Simulation summary

We ran r2SCAN on r2SCAN+rVV10 geometries on a C atom (bonded to H, 2 C and Ru; C-C 1.42 to 1.43 Å, C-Ru 2.22 Å; one of 3 alike) of intact adsorbed Ru(EtCp)2 on RuAl(110) (clean surface) (adsorbed at an areal density of 1.00/nm²) (remark: partly dissociated, with a bond stretched by over 18%; at best metastable, as a reacted form is lower; a charge-transfer final state, so the main line may lie higher) and found that its atoms-in-molecules (AIM) charge on C with the core vacancy present and its charge counted is -1.23 e and its increase in the adsorbate's Bader electron population with the core hole (an overestimate of the charge transfer) is 0.90.
We ran LAK on r2SCAN geometries on an O atom (neighbours Ga at 1.80 Å (which has 4 O), Zn at 1.93 Å (4 O), Zn at 1.93 Å (4 O); 2.57 Å from the defect) at an O vacancy holding one H (charge +1; as H on metal; the missing O was bonded to 1 Ga and 2 Zn; nearest metals Ga at 1.6 Å, Zn at 2.0 Å, Zn at 2.1 Å, Zn at 3.4 Å and Ga at 3.6 Å) in amorphous InGaZnO4 of low density (5.24 g/cm³) (remark: such values missed their lab check; a learned potential made the glass) and found that its ¹⁷O C_Q is 5.18 MHz and its electric-field-gradient (EFG) asymmetry η is 0.44.
We ran B2GP-PLYP-D3(BJ)//ωB97X-D3(BJ) on the gas-phase dissociative ionization e⁻ + GaH(NMe2)2 → GaH(NMe2) + NMe2⁺ + 2 e⁻ (remark: not checked against measurements; a ground state's spin is unsure; the ion is taken intact, though it has a lower isomer) and found that its 0 K thermochemical limit for the reaction is 12.06 eV.
When the reaction O-SiH2(NEt2)* + NH2 → O-SiH(NEt2)* + NH3 (hydrogen abstraction by a radical; following O-H* + SiH2(NEt2)2 → O-SiH2(NEt2)* + HNEt2; the grafted Si is bonded to one O of the surface) on α-cristobalite SiO2(101) with a single-silanol density of 4.9 nm⁻² (1.63 nm² surface cell) is calculated with RPBE//r2SCAN+rVV10 (remark: not checked against measurements), the reaction energy with reactants and products at infinite separation is -0.86 eV, the reaction energy from isolated reactants to adsorbed products (before desorption) is -1.07 eV and the ΔE_des (gaseous product) is 0.21 eV.
We ran HSE06 on r2SCAN geometries on an O atom (bonded to 4 In; 3.00 Å from the defect) at an O vacancy holding one H (charge +1; as H on metal; the missing O was bonded to 3 In and 1 Zn; nearest metals In at 1.9 Å, In at 2.5 Å, Zn at 2.6 Å, In at 2.7 Å and In at 3.3 Å) in amorphous 2:1:1 indium-gallium-zinc oxide (remark: such values missed their lab check; a learned potential made the glass; includes a lasting rearrangement of the glass) and found that its ¹⁷O C_Q is -2.83 MHz.
When an H atom (neighbours Zn at 1.61 Å (which has 3 O), Zn at 1.80 Å (4 O); nearest O at 2.76 and 2.91 Å) at an O vacancy holding one H (charge -1; as H on metal; the missing O was bonded to 1 In and 2 Zn; nearest metals Zn at 1.9 Å, Zn at 2.2 Å, In at 2.4 Å, In at 2.8 Å and Zn at 3.1 Å) in amorphous 2:1:3 indium-gallium-zinc oxide is calculated with r²SCAN (remark: such values missed their lab check, which had only other elements; a learned potential made the glass; it may ionize in a larger cell; metals trap two of the electrons, and in HSE06 such forms are almost never as stable as charge +1), the NQCC C_Q for ²H is 0.059 MHz and the electric-field-gradient (EFG) asymmetry η is 0.45.
When the reaction Hf(tfac)4* + 4 H* (on O) → Hf vacancy holding 4 H + Hf(tfac)4(g) (tfac = trifluoroacetylacetonate) at a top Hf atom (originally bonded to 5 O) on bare amorphous HfO2 (1.19 nm² cell) is calculated with ωB97M-V//r2SCAN+rVV10 (remark: not checked against measurements; a state may be metastable; crowded by its periodic images; one patch of a glass that a learned potential made), the ΔE_des of the etch product is 2.79 eV.
We ran rev-vdW-DF2 + harmonic transition-state theory on F diffusion into the Si-terminated C54-TiSi2(111) surface (axes a < b < c, the most weakly bound atom of an adsorbed layer of 4.4 F atoms/nm² (3 per cell), with the others left on the surface, from its most stable site up to 2.15 Å deep to that 2.15 to 4.3 Å deep) (remark: not checked against measurements; the clean surface is partly reconstructed; a lower route may have been missed) and found that its log₁₀(k/s⁻¹) at 200 °C is 8.9, its log₁₀(k/s⁻¹) at 300 °C is 9.6 and its log₁₀(k/s⁻¹) at 400 °C is 10.1.